Calculated properties

| crystal | case | functional | remark | Hf 4f7/2 relative binding energy (substrate line set to zero) [eV] |
|---|---|---|---|---|
| hydroxylated monoclinic HfO2(001), with 7.6 bridging OH per nm² | surface Hf atom (bonded to 6 O, and to O of the adsorbate; 1.1 Å below the adsorbate-free surface's top heavy atom) beside the adsorbed product of the step O-Hf(NEtMe)3* + H2O → O-Hf(NEtMe)2(OH)* + HNEtMe (earlier: Hf(NEtMe)4 binds at O-H and loses NEtMe as HNEtMe), coverage 0.95 per nm² | HSE06 ΔSCF on r2SCAN+rVV10 geometries | its lab check passed, but had no case like this; the product may have lower forms; less sure for a transition metal in a compound | -0.09 |